According to DFT-PBEsol, Ir1 Mo1 O9 W1 (space group P4mm, no. 99) has a lattice parameter along the a axis of 3.772 Å, a c-axis length of 11.31 Å, a density ρ of 6.356 g cm⁻³, a mean nearest-neighbour (NN) spacing of 1.882 Å, a shortest center-to-vertex distance in the O coordination polyhedron of 1.875 Å and a largest O–ligand distance in the first coordination shell of 1.900 Å.
According to DFT-PBE, Ni1 S4 V2 (space group C2/m, no. 12) has a lattice parameter along the a axis of 12.20 Å, a length of lattice vector b of 3.229 Å, a c-axis length of 5.853 Å, a density ρ of 4.627 g cm⁻³, a mean nearest-neighbour (NN) spacing of 2.331 Å and a conventional-cell β of 116.0 degrees.
According to DFT-PBE, Fe2 Ir1 Ni5 (space group I4/mmm, no. 139) (external pressure of 4 GPa) has a lattice parameter along the a axis of 5.049 Å, a c-axis length of 7.230 Å, a density ρ of 10.77 g cm⁻³, a mean nearest-neighbour (NN) spacing of 2.524 Å, a shortest center-to-vertex distance in the Ir coordination polyhedron of 2.524 Å and a largest Ir–ligand distance in the first coordination shell of 2.540 Å.
At the DFT-PBE level, NdRh2As2 (space group P4/nmm) shows a lattice parameter along the a axis of 4.288 Å, a c-axis length of 10.07 Å, a density ρ of 8.970 g cm⁻³ and a mean nearest-neighbour (NN) spacing of 2.628 Å.
According to PBE+U, KTl2CrF6 (space group Fm-3m) has a lattice parameter along the a axis of 8.996 Å.
At the DFT-PBE level, Mo1 O9 W2 (space group Cmmm, no. 65) (under biaxial strain of +2.25% in the (001) plane) shows a lattice parameter along the a axis of 7.627 Å, a length of lattice vector b of 13.18 Å, a c-axis length of 3.819 Å, a density ρ of 5.255 g cm⁻³, a mean nearest-neighbour (NN) spacing of 1.930 Å and a shortest center-to-vertex distance in the Mo coordination polyhedron of 1.910 Å.
At the PBE+D3(BJ) level, Cu1 In1 P2 Se6 (space group P-31c, no. 163) (under biaxial strain of +1.5% in the (0001) plane) shows a lattice parameter along the a axis of 6.453 Å, a c-axis length of 12.87 Å, a density ρ of 5.112 g cm⁻³, a mean nearest-neighbour (NN) spacing of 2.325 Å, a shortest center-to-vertex distance in the Se coordination polyhedron of 2.221 Å and a largest Se–ligand distance in the first coordination shell of 2.221 Å. As measured, unstrained Cu1 In1 P2 Se6 (trigonal, P-31c) has a = 6.392 Å.
According to DFT-r2SCAN, Al1 As3 Ga2 (space group I-4m2, no. 119) has a lattice parameter along the a axis of 4.012 Å, a c-axis length of 16.99 Å, a density ρ of 4.748 g cm⁻³ and a mean nearest-neighbour (NN) spacing of 2.454 Å.
At the DFT-PBE level, Cd2 S1 Se1 (space group Pmn2_1, no. 31) (under biaxial strain of +1% in the (001) plane) shows a lattice parameter along the a axis of 4.331 Å, a length of lattice vector b of 8.675 Å, a c-axis length of 5.971 Å, a density ρ of 4.972 g cm⁻³, a mean nearest-neighbour (NN) spacing of 2.602 Å and a shortest center-to-vertex distance in the Se coordination polyhedron of 2.675 Å.
According to DFT-PBE, Sc2TaNbN4 (space group P3m1) has a lattice parameter along the a axis of 3.088 Å, a c-axis length of 21.24 Å, a density ρ of 7.949 g cm⁻³, a mean nearest-neighbour (NN) spacing of 2.206 Å, a shortest center-to-vertex distance in the Sc coordination polyhedron of 2.191 Å and a largest Sc–ligand distance in the first coordination shell of 2.257 Å.
According to DFT-PBE, Ti2MoFe (space group P2/m) (+1% uniaxial strain along [001]) has a lattice parameter along the a axis of 2.756 Å, a length of lattice vector b of 4.125 Å, a c-axis length of 5.192 Å, a density ρ of 7.032 g cm⁻³, a mean nearest-neighbour (NN) spacing of 2.568 Å and a shortest center-to-vertex distance in the Mo coordination polyhedron of 2.607 Å.
According to DFT-PBEsol, Ge1 Pt2 Si1 (space group Pm, no. 6) has a lattice parameter along the a axis of 5.684 Å, a length of lattice vector b of 3.635 Å, a c-axis length of 12.04 Å, a density ρ of 13.11 g cm⁻³, a mean nearest-neighbour (NN) spacing of 2.449 Å and a conventional-cell β of 90.19 degrees.